Computed values

Q: What does HSE06 hybrid DFT give for Mn_Ga in gallium(III) nitride (charge +2, spin 1, about C3v symmetry, nucleus: Ga with 4 N at 1.94 to 1.95 Å, 5.51 Å from the atom with the most spin, mean of 3 alike) (remark: the isotropic part lacks core polarization)?
A: The principal ⁶⁹Ga hyperfine value (smallest in size) is 0.93 MHz, the principal ⁶⁹Ga hyperfine value (middle in size) is 0.93 MHz and the principal ⁶⁹Ga hyperfine value (largest in size) is 1.22 MHz.